Relaxed structures from a DFT study of randomly placed Cr atoms on Ti sites in TiSi2 (Fddd); 2.9 per 100 lattice sites, or 9% of the Ti sites

They can include metastable forms, forms that only their symmetry keeps from distorting, and reference structures, such as a clean host or a free molecule. Many lattices were held, and may come from another functional. Learned potentials proposed many of the starting structures, and made any amorphous part.

A periodic cell (6 Cr, 140 Si and 64 Ti atoms), relaxed in PBEsol with the lattice free:
210
Lattice="-4.7348 -12.2044 4.2372 4.7366 4.0716 12.7233 -11.8363 8.1374 4.241" pbc="T T T"
Si -1.215 -3.366 2.141
Cr -3.563 -2.032 2.13
Si -1.198 -0.713 2.105
Si -3.544 0.654 2.105
Si -4.699 -10.874 4.21
Ti -4.719 -8.137 4.227
Si -2.369 -6.806 4.249
Si -4.74 -5.378 4.243
Ti -7.103 -4.042 4.235
Si -4.74 -2.741 4.242
Si -2.399 -1.33 4.188
Ti -4.739 0.024 4.239
Ti -0.008 -0.012 4.21
Si -7.098 1.343 4.241
Si -2.369 1.328 4.228
Si -9.473 2.745 4.246
Si -4.727 2.754 4.24
Ti -7.105 4.093 4.238
Si -9.467 5.455 4.244
Ti -2.395 -4.063 4.258
Si -7.083 -1.329 4.292
Ti -5.9 -10.185 6.335
Si -5.913 -7.43 6.347
Cr -5.931 -2.028 6.348
Ti -1.213 -2.03 6.349
Si -3.584 -0.716 6.34
Si -1.188 0.704 6.345
Si -8.27 -8.835 6.353
Si -3.54 -8.847 6.358
Si -10.646 -7.429 6.353
Ti -8.286 -6.083 6.354
Ti -3.544 -6.096 6.373
Si -1.192 -4.759 6.369
Si -10.653 -4.716 6.35
Si -5.922 -4.723 6.358
Si -8.282 -3.348 6.356
Si -3.585 -3.348 6.367
Cr -10.654 -2.05 6.378
Si -13.003 -0.716 6.372
Si -8.284 -0.717 6.367
Si -10.657 0.659 6.371
Si -5.932 0.659 6.374
Ti -13.026 2.026 6.369
Ti -8.298 2.022 6.37
Ti -3.563 2.018 6.359
Ti 1.197 2.048 6.358
Si -10.67 3.359 6.367
Si -5.923 3.371 6.358
Si -1.178 3.359 6.36
Si -8.296 4.781 6.367
Si -3.55 4.768 6.357
Ti -10.667 6.092 6.369
Ti -5.93 6.117 6.352
Si -7.08 -2.741 8.423
Si -9.488 -1.328 8.434
Si -4.768 -1.339 8.428
Si -4.725 -9.479 8.464
Ti -7.091 -8.132 8.472
Ti -2.345 -8.146 8.477
Si -9.469 -6.795 8.477
Si -4.719 -6.82 8.478
Si -11.842 -5.364 8.469
Si -7.093 -5.399 8.486
Si -2.346 -5.415 8.534
Ti -4.725 -4.093 8.494
Cr -14.169 -4.044 8.461
Ti -9.466 -4.05 8.467
Si -2.37 -2.756 8.473
Si -11.826 -2.737 8.451
Si -14.187 -1.379 8.478
Si -0.001 -1.338 8.466
Ti -11.83 -0.005 8.506
Ti -7.133 -0.009 8.495
Ti -2.389 -0.024 8.461
Si -9.486 1.326 8.508
Si -4.756 1.321 8.493
Si -0.006 1.334 8.477
Si -11.851 2.737 8.49
Si -7.108 2.741 8.492
Si -2.364 2.727 8.483
Si 2.39 2.745 8.496
Ti -9.485 4.065 8.478
Ti -4.738 4.066 8.482
Ti 0.025 4.079 8.469
Si -11.857 5.401 8.493
Si -7.104 5.4 8.481
Si -2.365 5.401 8.474
Si -9.473 6.811 8.472
Si -13.04 -4.759 10.549
Si -15.36 -3.369 10.54
Si -3.522 -7.429 10.582
Ti -5.895 -6.106 10.595
Cr -1.151 -6.115 10.582
Si -8.28 -4.775 10.591
Si -3.528 -4.781 10.616
Si -5.916 -3.372 10.591
Si -1.185 -3.411 10.6
Si -10.643 -3.35 10.585
Ti -12.998 -2.012 10.601
Ti -8.293 -2.038 10.562
Ti -3.563 -2.045 10.585
Ti 1.175 -2.047 10.596
Si -5.934 -0.703 10.59
Si -1.192 -0.704 10.586
Si -13.016 0.714 10.613
Si -3.554 0.699 10.598
Si 1.187 0.704 10.605
Ti -10.668 2.048 10.616
Ti -5.942 2.02 10.624
Ti -1.176 2.029 10.62
Si -8.304 3.36 10.601
Si -3.552 3.366 10.609
Si 1.191 3.366 10.603
Si -10.659 4.781 10.599
Si -5.919 4.764 10.61
Si -1.174 4.771 10.598
Ti -8.292 6.105 10.603
Ti -3.548 6.11 10.597
Si -10.665 7.442 10.589
Si -5.924 7.437 10.599
Si -8.279 8.844 10.605
Si -10.63 -0.692 10.654
Si -8.32 0.709 10.661
Si -2.331 -6.804 12.659
Si -9.473 -5.397 12.712
Si -4.726 -5.398 12.72
Si -0.018 -5.399 12.67
Ti -7.106 -4.057 12.715
Ti -2.364 -4.062 12.726
Ti -11.836 -4.044 12.704
Si -14.2 -2.741 12.705
Si -9.467 -2.688 12.718
Si -4.74 -2.734 12.718
Si -0.004 -2.75 12.722
Si -11.815 -1.304 12.733
Si -7.135 -1.321 12.697
Si -2.375 -1.334 12.709
Cr -9.498 0.018 12.739
Ti -4.757 0.002 12.719
Ti -0.004 -0.009 12.715
Si -7.133 1.323 12.746
Si -2.373 1.327 12.733
Si -9.476 2.691 12.734
Si -4.732 2.735 12.737
Ti -11.836 4.06 12.719
Ti -7.112 4.054 12.734
Ti -2.346 4.056 12.731
Ti 2.393 4.074 12.706
Si -9.471 5.398 12.72
Si -4.729 5.394 12.726
Si 0.019 5.396 12.708
Si -7.1 6.8 12.727
Si -2.361 6.8 12.725
Ti -9.469 8.135 12.718
Ti -4.732 8.136 12.724
Si -7.103 9.462 12.744
Si -11.835 1.329 12.754
Si 2.351 1.336 12.775
Si 0.03 2.735 12.77
Si -1.158 -7.424 14.817
Ti -3.524 -6.097 14.821
Si -5.91 -4.763 14.839
Si -1.173 -4.754 14.829
Si -8.292 -3.354 14.841
Si -3.559 -3.352 14.839
Si 1.192 -3.346 14.833
Ti -5.938 -2.011 14.821
Ti -1.182 -2.018 14.835
Si -13.005 -0.652 14.848
Si -8.308 -0.696 14.787
Si -3.55 -0.694 14.835
Si 1.181 -0.663 14.847
Si -10.645 0.713 14.816
Si -1.16 0.722 14.844
Si -10.66 3.352 14.843
Si -3.537 4.777 14.845
Ti -5.912 6.11 14.849
Ti -1.166 6.097 14.844
Si -3.544 7.436 14.844
Si -5.908 8.851 14.849
Ti -10.654 -2.023 14.854
Si -5.925 0.713 14.852
Ti -8.288 2.044 14.87
Ti -3.542 2.036 14.876
Si -5.91 3.377 14.862
Si -1.157 3.355 14.856
Si -8.285 4.783 14.854
Si -8.286 7.439 14.852
Ti -8.271 10.19 14.874
Si -7.095 -2.742 16.947
Si -4.741 -1.323 16.942
Si -2.355 -5.389 16.951
Ti -4.728 -4.065 16.963
Si -2.365 -2.722 16.954
Si -9.462 -1.34 16.965
Ti -11.806 -0.006 16.965
Ti -7.115 0.002 16.955
Si -9.463 1.328 16.963
Si -4.753 1.339 17.018
Si -7.071 2.741 17.023
Ti -9.464 4.05 16.968
Ti -4.717 4.072 16.976
Si -7.09 5.401 16.969
Si -9.475 6.807 16.96
Ti -7.111 8.159 16.981
Si -7.083 10.888 16.977
Ti -8.275 -2.022 19.076
Si -10.622 -0.697 19.135
Si -8.28 0.715 19.11
Ti -10.632 2.05 19.062

A periodic cell (6 Cr, 140 Si and 64 Ti atoms), relaxed in PBEsol with the lattice free:
210
Lattice="-11.8272 -4.0674 -0.0034 2.3715 -12.2131 8.4764 -2.3621 8.1358 12.7031" pbc="T T T"
Ti -10.642 -6.117 2.108
Si -8.286 -4.789 2.116
Si -10.652 -3.368 2.121
Si -5.903 -3.378 2.114
Ti -8.28 -2.043 2.113
Ti -3.54 -2.042 2.106
Si -5.915 -0.702 2.11
Si -1.182 -0.71 2.11
Si -1.188 -3.373 2.158
Cr -9.49 -8.144 4.245
Ti -4.736 -8.121 4.247
Si -2.37 -6.775 4.245
Si -9.465 -5.453 4.237
Si -0.003 -5.383 4.238
Ti -11.826 -4.1 4.235
Ti -7.084 -4.087 4.236
Cr -2.329 -4.068 4.242
Si -9.453 -2.755 4.228
Si -4.707 -2.75 4.22
Si 0.01 -2.767 4.236
Si -2.361 -1.379 4.227
Si -11.828 -1.341 4.236
Si -7.093 -1.341 4.233
Ti -4.725 -0.018 4.235
Si -2.367 1.321 4.238
Si -7.108 -6.813 4.257
Si -4.712 -5.396 4.253
Si -8.289 -11.505 6.342
Ti -10.661 -10.177 6.333
Ti -5.928 -10.165 6.328
Si -8.309 -8.839 6.297
Si 1.184 -8.845 6.343
Si -10.635 -4.791 6.349
Si -8.266 -3.376 6.349
Si -3.51 -3.374 6.294
Ti -5.893 -2.052 6.343
Ti -10.64 -2.047 6.344
Ti -1.162 -2.031 6.338
Si -1.174 0.709 6.342
Si -3.556 -8.838 6.353
Si -10.654 -7.435 6.35
Si -5.921 -7.438 6.37
Si -1.184 -7.42 6.352
Ti -8.296 -6.117 6.365
Ti -3.532 -6.094 6.367
Si -5.905 -4.77 6.36
Si -1.17 -4.78 6.352
Si -8.273 -0.709 6.358
Si -3.534 -0.704 6.353
Si -10.664 0.703 6.404
Si -5.915 0.693 6.36
Ti -3.533 2.042 6.364
Si -1.16 3.367 6.4
Si -9.497 -9.462 8.443
Cr -0.001 -4.067 8.449
Si -9.459 -14.944 8.473
Si -2.359 -13.555 8.468
Si -7.099 -13.54 8.475
Ti -9.474 -12.199 8.465
Ti -4.733 -12.22 8.469
Ti 0.011 -12.207 8.478
Si -7.107 -10.877 8.458
Si -2.361 -10.876 8.471
Si -4.747 -9.474 8.466
Si -0.004 -9.47 8.468
Ti -7.126 -8.135 8.458
Ti -2.366 -8.129 8.472
Si -9.492 -6.816 8.471
Si -4.732 -6.808 8.48
Si -0.003 -6.769 8.469
Si -11.825 -5.439 8.466
Si -7.094 -5.399 8.475
Si -2.339 -5.387 8.472
Ti -9.465 -4.069 8.464
Ti -4.704 -4.068 8.454
Si -11.821 -2.697 8.466
Si -7.093 -2.729 8.469
Si -2.333 -2.742 8.452
Si -9.487 -1.322 8.463
Si -4.72 -1.326 8.465
Cr -11.818 -0.012 8.465
Ti -7.119 0.01 8.491
Ti -2.343 0.001 8.469
Si -9.504 1.321 8.531
Si -4.726 1.326 8.474
Si -7.1 2.734 8.476
Si -2.341 2.734 8.483
Ti -4.711 4.062 8.479
Si -10.671 -8.834 10.531
Si -1.16 -3.367 10.539
Si -10.648 -0.657 10.544
Si -12.956 0.709 10.538
Si -8.275 -12.907 10.584
Si -5.922 -11.51 10.594
Si -1.185 -11.511 10.59
Ti -8.3 -10.159 10.572
Ti -3.553 -10.178 10.591
Ti 1.182 -10.178 10.591
Si -5.921 -8.839 10.578
Si -1.185 -8.845 10.596
Si -8.288 -7.432 10.587
Si -3.548 -7.438 10.595
Si 1.17 -7.426 10.597
Ti -10.644 -6.085 10.59
Ti -5.916 -6.102 10.591
Ti -1.186 -6.109 10.591
Si -8.278 -4.756 10.582
Si -3.541 -4.778 10.589
Si -5.909 -3.364 10.58
Si -10.64 -3.342 10.587
Ti -8.283 -2.007 10.586
Ti -3.536 -2.046 10.583
Si -5.904 -0.705 10.588
Si -1.17 -0.713 10.591
Si -8.299 0.716 10.618
Si -3.54 0.693 10.584
Cr -10.64 2.038 10.598
Ti -5.915 2.031 10.596
Ti -1.164 2.031 10.593
Si -8.293 3.357 10.589
Si -3.523 3.362 10.602
Si -5.912 4.765 10.589
Ti -3.513 6.082 10.577
Ti -7.101 -12.231 12.726
Si -9.463 -10.885 12.705
Si -4.734 -10.884 12.721
Si -7.098 -9.479 12.71
Si -2.362 -9.487 12.716
Ti 0.01 -8.15 12.725
Ti -9.471 -8.145 12.692
Ti -4.73 -8.143 12.706
Si -7.096 -6.821 12.705
Si -2.361 -6.81 12.717
Si -9.451 -5.407 12.706
Si -4.729 -5.398 12.706
Si -0.006 -5.403 12.704
Ti -11.814 -4.065 12.702
Ti -7.082 -4.078 12.699
Ti -2.366 -4.059 12.703
Si -9.439 -2.746 12.693
Si -4.74 -2.734 12.745
Si 0.004 -2.737 12.702
Si -11.811 -1.318 12.707
Si -7.072 -1.339 12.75
Si -2.368 -1.33 12.699
Ti -9.459 -0.021 12.731
Ti -4.729 0.004 12.702
Si -11.795 1.322 12.665
Si -7.089 1.317 12.722
Si -2.357 1.334 12.705
Si -9.472 2.722 12.68
Si -4.713 2.734 12.716
Ti -7.09 4.045 12.71
Ti -11.82 4.067 12.711
Ti -2.328 4.077 12.711
Si -9.459 5.382 12.703
Si -4.719 5.396 12.697
Si -2.356 6.807 12.702
Ti -10.63 -10.168 14.827
Si -8.278 -8.853 14.821
Si -3.545 -8.844 14.835
Si -10.639 -7.428 14.822
Si -5.903 -7.439 14.824
Si -1.171 -7.435 14.83
Ti -8.262 -6.098 14.822
Ti -3.543 -6.096 14.834
Si -10.632 -4.776 14.815
Si -1.179 -4.767 14.825
Si -5.901 -4.727 14.825
Si -8.249 -3.364 14.807
Si -3.556 -3.356 14.828
Ti -10.626 -2.04 14.81
Cr -5.907 -2.034 14.818
Ti -1.186 -2.026 14.819
Si -8.25 -0.713 14.836
Si -3.562 -0.711 14.812
Si -5.898 0.671 14.83
Si -1.171 0.707 14.814
Ti -8.273 2.016 14.844
Ti -3.534 2.025 14.83
Ti -5.934 -10.186 14.855
Si -12.985 -0.714 14.862
Si -10.648 0.694 14.877
Si -5.885 3.361 14.875
Ti -7.09 -8.144 16.943
Si -9.447 -6.819 16.932
Si -4.714 -6.815 16.948
Si 0.042 -6.83 16.937
Si -11.816 -5.409 16.933
Si -7.081 -5.392 16.944
Ti -9.446 -4.056 16.922
Ti -4.718 -4.069 16.947
Si -11.825 -2.692 16.924
Si -7.073 -2.73 16.892
Si -2.355 -2.741 16.94
Si -9.473 -1.324 16.924
Si -4.75 -1.326 16.893
Ti -2.372 0.008 16.927
Si -9.43 -9.526 16.997
Si -2.345 -5.417 16.954
Ti 0.032 -4.098 16.953
Si -8.274 -4.777 19.044
Ti -3.551 -2.034 19.043
Si -10.601 -8.863 19.074
Si -8.269 -7.481 19.065
Ti -10.632 -6.119 19.055
Ti -5.91 -6.122 19.057
Si -3.526 -4.783 19.063
Si -5.912 -3.373 19.051
Si -1.171 -3.38 19.06

A periodic cell (6 Cr, 140 Si and 64 Ti atoms), relaxed in PBEsol with the lattice free:
210
Lattice="-11.8254 -0.0024 -4.2327 -2.3699 -12.2137 8.472 -2.3658 8.1395 12.7049" pbc="T T T"
Ti -10.652 -2.047 -2.117
Si -8.275 -0.715 -2.12
Si -10.64 0.707 -2.119
Si -11.854 -5.422 -0.05
Ti -9.477 -4.091 -0.005
Si -11.835 -2.752 0.009
Si -7.095 -2.752 0.001
Si -9.46 -1.345 0.002
Si -4.73 -1.341 0
Ti -11.822 0.002 0.005
Ti -7.104 0.008 -0.005
Ti -2.363 0.003 -0.003
Si -9.465 1.367 0.007
Si -13.009 -7.43 2.111
Ti -10.654 -6.113 2.107
Si -13.016 -4.778 2.11
Si -8.286 -4.792 2.116
Si -10.652 -3.371 2.115
Si -5.909 -3.392 2.12
Ti -3.544 -2.051 2.12
Ti -13.017 -2.043 2.121
Ti -8.28 -2.047 2.125
Si -10.649 -0.716 2.127
Si -5.912 -0.697 2.115
Si -1.187 -0.692 2.12
Si -13.01 0.694 2.135
Si -8.287 0.709 2.125
Si -3.548 0.712 2.114
Ti -10.645 2.032 2.131
Ti -5.922 2.059 2.097
Si -13.002 3.367 2.125
Si -11.813 -9.466 4.244
Cr -9.474 -8.147 4.244
Si -11.803 -6.833 4.234
Si -9.465 -5.454 4.242
Si -4.736 -5.398 4.24
Ti -11.831 -4.093 4.237
Ti -7.104 -4.081 4.243
Ti -2.37 -4.076 4.237
Si -9.468 -2.754 4.243
Si -4.74 -2.736 4.241
Si -11.833 -1.345 4.24
Si -7.103 -1.334 4.243
Si -2.371 -1.33 4.239
Ti -9.468 -0.009 4.247
Ti -4.732 0.009 4.235
Si -7.097 1.339 4.227
Si -2.358 1.335 4.236
Si -9.459 2.739 4.234
Si -4.724 2.747 4.227
Ti -11.811 4.07 4.218
Si -7.122 -6.816 4.253
Si -11.838 1.326 4.26
Si -8.283 -11.508 6.347
Ti -10.652 -10.195 6.35
Ti -5.925 -10.16 6.332
Si -8.311 -8.849 6.295
Si -3.552 -8.846 6.35
Si -10.649 -7.439 6.35
Ti -13.01 -6.123 6.335
Si -5.911 3.373 6.338
Si -12.998 4.766 6.342
Si -8.268 4.775 6.342
Si -12.99 -8.841 6.403
Si -5.923 -7.434 6.358
Ti -8.294 -6.125 6.38
Ti -3.558 -6.108 6.351
Si -10.648 -4.799 6.36
Si -5.92 -4.77 6.368
Si -13.025 -3.384 6.353
Si -8.28 -3.375 6.371
Si -3.555 -3.364 6.355
Ti -10.657 -2.059 6.365
Ti -5.917 -2.037 6.363
Si -13.023 -0.717 6.365
Si -8.284 -0.709 6.368
Si -3.549 -0.697 6.357
Si -10.655 0.69 6.374
Si -5.921 0.708 6.357
Ti -13.04 2.016 6.39
Ti -8.283 2.031 6.355
Ti -3.544 2.043 6.354
Si -10.652 3.36 6.351
Si -9.493 -9.47 8.45
Ti -7.121 -8.144 8.449
Si -7.104 -10.883 8.455
Si -2.358 -10.873 8.474
Si -14.174 -9.473 8.486
Si -4.745 -9.465 8.463
Cr -11.82 -8.152 8.458
Ti -2.365 -8.126 8.484
Si -14.176 -6.815 8.456
Si -9.49 -6.831 8.471
Si -4.755 -6.807 8.512
Si -11.839 -5.452 8.464
Si -7.084 -5.409 8.523
Si -2.379 -5.405 8.46
Ti -14.228 -4.068 8.471
Ti -9.461 -4.102 8.485
Ti -4.738 -4.072 8.472
Si -11.839 -2.753 8.487
Si -7.1 -2.757 8.482
Si -2.37 -2.741 8.47
Si -9.474 -1.354 8.494
Si -14.234 -1.332 8.462
Si -4.726 -1.328 8.477
Ti -11.863 -0.005 8.498
Ti -7.093 -0.008 8.492
Ti -2.377 -0.004 8.491
Si -14.242 1.32 8.537
Si -9.466 1.327 8.48
Si -4.735 1.33 8.476
Si -11.834 2.729 8.475
Si -7.096 2.737 8.473
Si -2.36 2.744 8.485
Ti -14.193 4.067 8.466
Ti -9.462 4.07 8.47
Ti -4.727 4.084 8.462
Si -11.821 5.408 8.465
Si -7.093 5.415 8.456
Si -2.349 5.401 8.461
Si -14.189 6.815 8.469
Si -9.449 6.812 8.466
Si -10.667 -8.842 10.538
Si -12.989 -7.438 10.534
Ti -3.542 -10.152 10.594
Si -5.917 -8.785 10.579
Si -8.268 -7.422 10.568
Si -3.562 -7.421 10.59
Ti -10.637 -6.098 10.587
Cr -5.914 -6.098 10.591
Si -13.008 -4.769 10.585
Si -8.264 -4.771 10.599
Si -3.564 -4.784 10.576
Si -10.641 -3.36 10.59
Si -5.909 -3.395 10.591
Ti -3.57 -2.054 10.597
Ti -13.046 -2.016 10.588
Ti -8.25 -2.034 10.62
Si -10.644 -0.703 10.604
Si -5.895 -0.71 10.645
Si -13.045 0.712 10.613
Si -8.278 0.699 10.605
Si -3.57 0.698 10.645
Ti -10.661 2.023 10.601
Ti -5.908 2.029 10.601
Si -13.031 3.356 10.583
Si -8.28 3.366 10.591
Si -3.557 3.359 10.589
Si -10.649 4.765 10.591
Si -5.916 4.777 10.589
Ti -8.276 6.103 10.585
Ti -3.54 6.101 10.583
Si -5.906 7.443 10.577
Ti -9.454 -8.127 12.675
Ti -4.72 -8.133 12.705
Si -11.826 -6.814 12.692
Si -7.078 -6.81 12.653
Si -14.192 -5.407 12.698
Si -9.452 -5.407 12.707
Si -4.752 -5.391 12.652
Ti -11.816 -4.075 12.703
Ti -7.087 -4.067 12.707
Si -14.194 -2.755 12.712
Si -9.447 -2.741 12.704
Si -11.83 -1.35 12.713
Ti -14.214 -0.024 12.707
Ti -9.443 -0.023 12.735
Cr -4.736 -0.006 12.696
Si -11.836 1.316 12.722
Si -7.069 1.307 12.704
Si -9.459 2.719 12.721
Ti -7.074 4.035 12.715
Si -4.724 5.386 12.698
Si -4.762 -2.708 12.764
Si -7.049 -1.329 12.766
Si -4.71 2.683 12.762
Si -5.91 -7.433 14.811
Ti -13.003 -6.102 14.817
Ti -8.258 -6.093 14.808
Ti -3.545 -6.101 14.797
Si -15.37 -4.768 14.83
Si -10.631 -4.774 14.823
Si -5.908 -4.731 14.822
Si -12.996 -3.362 14.818
Si -8.257 -3.363 14.819
Si -3.581 -3.344 14.83
Ti -15.368 -2.028 14.82
Ti -10.625 -2.037 14.815
Cr -5.912 -2.044 14.83
Si -8.254 -0.719 14.839
Si -3.596 -0.668 14.773
Si -5.872 0.656 14.774
Ti -8.262 1.991 14.833
Cr -3.56 2.031 14.832
Si -5.89 3.333 14.837
Si -3.553 4.725 14.821
Si -12.988 -0.708 14.87
Si -10.662 0.693 14.876
Si -7.089 -5.388 16.944
Ti -14.179 -4.058 16.942
Ti -4.732 -4.064 16.944
Ti -9.449 -4.047 16.929
Si -11.82 -2.694 16.93
Si -7.078 -2.725 16.899
Si -9.47 -1.322 16.929
Si -4.746 -1.318 16.888
Ti -7.087 0.014 16.931
Si -4.728 1.312 16.889
Si -5.914 -3.358 19.055
